Computed values

Crystal & Space group & System & Theory & Remark & Result \\
\hline
freestanding (111)-oriented Hf0.5Zr0.5O2 thin film 5 cation layers thick, cut from the ferroelectric orthorhombic Pca2_1 phase & - & [001] polar axis, Hf and Zr on alternating atomic planes, H2O adsorbed on both surfaces at 1 per 45 Å² each & one-shot HSE06 on r²SCAN+rVV10 orbitals and geometries & not checked against measurements; sensitive to the arrangement of H; the k-mesh can miss a band edge & ionisation energy (polarization's positive face) 6.29 eV; ionisation energy (polarization's negative face) 8.02 eV; electron affinity (polarization's positive face) 1.79 eV; electron affinity (polarization's negative face) 3.53 eV; calculated band gap (counting any surface states) 4.50 eV \\
molybdenum & Im-3m, #229 & unsupported (110) film with a thickness of 1.12 nm, made, slab of 5 atomic layers, ordered N adlayer (7.1 atoms/nm²) on the top surface, 300 K, transport along [001] & PBEsol on rescaled r²SCAN geometries & not checked against measurements & ballistic conductance per width 12.5 G₀/nm; ballistic conductance per cross-sectional area 0.877 ×10¹⁵ S/m²; ratio to the bulk's ballistic conductance per area 0.668; ratio to the bulk's conductivity (at the same constant relaxation time) 0.479; ratio to the clean film's ballistic conductance (along the same crystal direction) 0.611 \\
a free-standing (111) film of 5 cation layers cut from rhombohedral (R3) HfO2 & - & indexed on a 5.1 × 5.1 × 5.1 Å cell, with 1 × (F⁻ added on the positive face and O replaced by F on the negative face) per 44 Å² cell & r²SCAN+rVV10 & not checked against measurements; it may have no barrier to the lower form; only metastable & surface stress along the cell's 7.13 Å edge (positive if tensile) 1.21 N/m; surface stress perpendicular to the cell's 7.13 Å edge (positive if tensile) 0.73 N/m; magnitude of the shear surface stress along the cell's 7.13 Å edge 0.20 N/m \\
ordered Ga0.125Al0.875N & Cm, #8 & Cl at an interstitial site (Cl_{i}), ordered alloy, elemental reference states for all atomic chemical potentials & HSE & a lower state may be missing; not checked against measurements & formation energy with Fermi level in mid gap 6.81 eV; most stable charge with Fermi level in mid gap 1 e; formation energy with Fermi level at valence band top (charge +1) 4.20 eV; formation energy with Fermi level at valence band top (charge -1) 10.57 eV \\
Si3Ge (P-4m2) with In on 2.08% of the Ge sites (2.5×10²⁰ cm⁻³) & - & ordered alloy, periodic array of neutral dopants, at the undoped r2SCAN lattice, no spin-orbit coupling & TASK on r²SCAN geometries & not checked against measurements & Fermi level below the valence band edge 0.187 eV; Fermi level below the conduction band edge 0.859 eV \\
cluster of 6 Al atoms on TiN(111) where the next N layer is replaced in full by O & - & unreacted adsorbed state & RPBE & the same calculation in r2SCAN+rVV10 missed its lab check; a larger cell may hold a lower, longer shape; an idealized termination; the flat form isn't level & energy of the heaped or upright form less the flat-lying form -0.28 eV \\
N_O in a-InGaZnO4 & - & O site with d(O–Ga) = 1.86 Å, d(O–Zn) = 1.97 Å, d(O–In) = 2.21 Å in the defect-free cell & HISS & a learned potential made the glass; not checked against measurements, and a related check on crystals missed; one site in one model & reaction energy of filling the O vacancy (negative if favourable) (from ½N2, charge 0 when empty and -1 when filled, Fermi level at the conduction band minimum) -0.47 eV; reaction energy of filling the O vacancy (negative if favourable) (from ½N2, charge +2 when empty and -1 when filled, Fermi level at the conduction band minimum) -1.23 eV \\
layer of I adatoms on the (0001) surface of Ti5Si3 with mixed Si-Ti termination & - & 1.44 nm² of surface per periodic cell & r²SCAN+rVV10//rev-vdW-DF2 & not checked against measurements; run without spin, with rev-vdW-DF2's change with spin added; the program warned about an electronic state & mean formation energy per adsorbate (0.7 per nm², against I2(g)) -3.14 eV; mean formation energy per adsorbate (1.4 per nm², against I2(g)) -3.16 eV; mean formation energy per adsorbate (3.5 per nm², against I2(g)) -2.41 eV; mean formation energy per adsorbate (5.6 per nm², against I2(g)) -1.91 eV; mean formation energy per adsorbate (6.9 per nm², against I2(g)) -1.67 eV \\
substitutional Cl at one S site next to a vacant S site in the same S plane of freestanding single-layer 2H-MoS2 & - & - & HSE & not checked against measurements & binding energy (positive if they attract) (between neutral defects) 0.60 eV \\
amorphous In-Ga-Zn oxide (In:Ga:Zn = 2:1:1) & - & Zn atom (bonded to 3 O; 3.89 Å from the defect) at an O vacancy (charge 0; the missing O was bonded to 1 In, 1 Ga and 1 Zn; nearest metals Ga at 1.5 Å, In at 1.9 Å, Zn at 2.5 Å, Ga at 3.4 Å and Zn at 3.5 Å) & HSE06 on r²SCAN geometries & such values missed their lab check; a learned potential made the glass & quadrupole coupling C_Q of ⁶⁷Zn 52.2 MHz \\
zinc-blende boron phosphide & - & Fe-for-B substitution (Fe_{B}) & HSE & unreliable, as a larger cell changes the relaxation energy greatly; this method missed its lab check on levels & mean phonon energy (electron capture at charge +1) 47 meV \\
asymmetric CSL boundary of fcc Cu with an F interstitial, Σ75, 52.2°, (3 -4 0)/(2 -11 10) & - & rank 57 among 62 sites, lowest MLIP energy first, solute density 1.04 nm⁻² & LAK + Landauer transport & the same calculation in r2SCAN missed its lab check on pure metals' clean boundaries; it moved off that site as it relaxed & specific resistance added to the clean boundary's 0.059 fΩ m²; specific resistance 0.260 fΩ m²; mean electron reflection probability 23.3 %; Landauer conductance per area 0.8946 ×10¹⁵ S/m² \\
H* + Ti(CH3)F3* → CH4* + TiF3* on Al-terminated Al3Ti(110) & - & - & rev-vdW-DF2 & this method puts whole depositions too far uphill & reaction energy (each species adsorbed separately) 0.14 eV \\
the reaction IrO(CH2CHCH2)* → IrO* + CH2CHCH2* on Ir(211) & - & - & rev-vdW-DF2 & - & Ir-C distance in the transition state (breaking bond) 2.24 Å; magnitude of the transition state's imaginary frequency (rigid slab) 144 cm-1; net Bader charge on the adsorbate in the transition state -0.43 e; zero-point correction to the forward barrier -0.02 eV \\
gas-phase reaction MoOCl4 → MoOCl3 + Cl & - & - & a collision-limit estimate on ωB97M(2)//PBE0-D3(BJ) with Lindemann falloff & not checked against measurements & log10 of an upper bound on the rate constant in s⁻¹ (300 °C, in 100 Pa of N2) -2.4 \\
monoclinic gallium(III) oxide & - & Ag-for-Ga substitution (Ag_{Ga}), 6-fold O-coordinated Ga site, mean distance 2.00 Å, total magnetic moment 2 μB for q = 0 and 1 μB for q = -1 & HSE & the host also self-traps holes; such energies were too low in their lab check & vertical emission energy if radiative (hole capture at charge -1) 1.32 eV; vertical photoionization energy (hole release from charge 0) 3.32 eV \\